{"formula": "one Sn atom inserted into a silicon-rich a-SiN:H network containing 13% hydrogen", "case": "EF halfway between the valence and conduction band edges", "xc": "r2SCAN+rVV10 on r2SCAN geometries", "remark": "not checked against measurements; the glass is a bond-switching model; no lower charge was tried", "charge state with the lowest formation energy [e]": 0.00}
{"formula": "non-crystalline In–Ga–Zn oxide with [In]:[Ga]:[Zn] = 2:1:3", "case": "O atom (bonded to 3 In and 1 Ga; 3.48 Å from the defect) at an O vacancy (charge 0; the missing O was bonded to 2 In and 1 Zn; nearest metals In at 2.0 Å, Zn at 2.3 Å, In at 2.6 Å, Zn at 2.6 Å and In at 3.0 Å)", "xc": "LAK on r2SCAN geometries", "remark": "such values missed their lab check; a learned potential made the glass; it may ionize in a larger cell", "electric quadrupole coupling constant C_Q of the O-17 nucleus [MHz]": 1.96}
{"formula": "non-crystalline In–Ga–Zn oxide with [In]:[Ga]:[Zn] = 1:4:1", "case": "O atom (bonded to 1 In, 2 Ga and 1 Zn at 1.84 to 2.23 Å), defect-free, melt-quenched sample 4", "xc": "HSE06 on r2SCAN geometries", "remark": "such values missed their lab check; a learned potential made the glass", "electric quadrupole coupling constant C_Q of the O-17 nucleus [MHz]": 2.52}
{"formula": "GaN (101̄0) surface, otherwise clean", "case": "reaction SiH2Cl2(g) + NH2* → NH(SiH2Cl)* + HCl(g) (exchange with a surface group; the two bonds swap partners) at a surface Ga atom, next to an H-covered N atom, in-plane cell area 1.32 nm²", "xc": "RPBE//r2SCAN+rVV10", "remark": "not checked against measurements; a barrierless path may exist; a lower path may exist", "forward barrier from an intermediate state [eV]": 1.32, "apparent barrier referenced to separated reactants [eV]": 0.23, "barrier for the back reaction out of an intermediate [eV]": 0.99, "overall activation energy, largest rise from any state to a later one, with desorption included [eV]": 1.32}
{"formula": "amorphous SiO2 with 4.1 OH per nm²", "case": "etch step (*O)3Si(OH) + HCl(g) + H2O(g) → (*O)3SiCl + H2O(g) + H2O(g) (HCl replacing OH, with H2O as the proton's relay), at a site where one Si atom starts bonded to O at 1.59, O at 1.61, O at 1.64, O at 1.65 Å, 1.45 nm² cell", "xc": "RPBE//r2SCAN+rVV10", "remark": "not checked against measurements; a proton is already shared or passed in the adsorbed state; one patch of a glass that a learned potential made; one site of one small amorphous model; the surface is metastable, as it has a lower form", "coadsorption energy of the two molecules before reaction (negative = bound) [eV]": -0.52}
{"formula": "SiH₃Cl(ad) → SiH₂Cl(ad) + H(ad) on RuSi(110) (CsCl prototype, Ru/Si-terminated) with TMM precoverage 2.1 nm⁻²", "case": "0.97 nm² cell, tmm: trimethylenemethane", "xc": "rev-vdW-DF2", "remark": "this method missed its lab check on clean surfaces' barriers; the clean surface's value is doubtful", "change in transition-state energy from the clean surface, with both energies relative to the gas [eV]": -0.10}
{"formula": "(111) face of bare rhodium", "case": "ordered monolayer of the amine C6H7N (R-NH2 → RNH2*, R = phenyl)", "xc": "BEEF-vdW on rev-vdW-DF2 geometries", "remark": "not checked against measurements; a small difference, which magnifies errors; at one density or more, not every molecule is bonded to the surface", "incremental reaction energy per added molecule (4.02 → 4.60 nm⁻², negative if exothermic) [eV]": -0.9}
{"formula": "AlN", "case": "(Ca_Al–Mg_Al) defect complex, charge -1, spin 1/2, about Cs symmetry, nucleus: Al with 4 N at 1.86 to 1.89 Å, 1.86 Å from the atom with the most spin, mean of 2 alike", "xc": "DD-PBE0 on HSE06 geometries", "remark": "the isotropic part lacks core polarization", "²⁷Al Fermi contact coupling A_iso [MHz]": -29.1, "²⁷Al anisotropic hyperfine constant b (A∥ = a + 2b) [MHz]": 0.99}
{"formula": "P63mc GaN containing 1.2×10²¹ cm⁻³ of Ti_Ga substitutional defects (2.78% of Ga sites)", "case": "neutral dopants repeated periodically, r2SCAN lattice constants of the undoped host, site symmetry m (Cs), SOC neglected", "xc": "HSE06 on r2SCAN geometries", "remark": "not checked against measurements; another form is close in energy, and other methods may prefer it", "centroid of the second-lowest minority-spin Ti d band in the conduction band, measured from the valence band maximum [eV]": 6.28, "E_min − E_VBM of the second-lowest minority-spin Ti d level in the conduction band [eV]": 6.21, "upper edge of the second-lowest minority-spin Ti d level in the conduction band relative to the VBM [eV]": 6.39, "filling of the second-lowest minority-spin Ti d level in the conduction band [%]": 0.0, "share of the second-lowest minority-spin Ti d level in the conduction band residing on Ti [%]": 37}
{"formula": "gas-phase proton-transfer reaction AlF₃ + PH₃ → Al(PH₂)F₂ + HF", "xc": "transition-state theory with Eckart tunneling on PBE0-D3(BJ)//ωB97X-D3(BJ)", "remark": "the same calculation in ωB97M-V missed its lab check on rates", "log10 k at 100 °C (high-pressure limit, k in cm³ molecule⁻¹ s⁻¹)": -24.0, "log10 k at 200 °C (high-pressure limit, k in cm³ molecule⁻¹ s⁻¹)": -21.3, "log10 k at 300 °C (high-pressure limit, k in cm³ molecule⁻¹ s⁻¹)": -19.7, "log10 k at 400 °C (high-pressure limit, k in cm³ molecule⁻¹ s⁻¹)": -18.6}
{"formula": "monoclinic ZrO₂", "sg": "P2₁/c, No. 14", "case": "(Nb_Zr–Fᵢ) defect complex, charge -1, spin 1/2, about C1 symmetry, nucleus: Zr with 7 O at 2.05 to 2.30 Å, 3.38 Å from the atom with the most spin", "xc": "DD-PBE0 on HSE06 geometries", "remark": "hardly checked against measurements for such a metal; the isotropic part is numerically unsure by about 3 MHz; the isotropic part lacks core polarization", "⁹¹Zr isotropic hyperfine coupling constant [MHz]": -5.30}
{"formula": "amorphous Ga-Zn oxide (Ga:Zn = 1:5)", "case": "O atom (bonded to 1 Ga and 3 Zn; 3.61 Å from the defect) at an O vacancy (charge 0; the missing O was bonded to 1 Ga and 3 Zn; nearest metals Ga at 1.4 Å, Zn at 1.7 Å, Zn at 2.0 Å, Zn at 2.3 Å and Zn at 3.4 Å)", "xc": "HSE06 on r2SCAN geometries", "remark": "such values missed their lab check; a learned potential made the glass", "electric quadrupole coupling constant C_Q of the O-17 nucleus [MHz]": 1.71}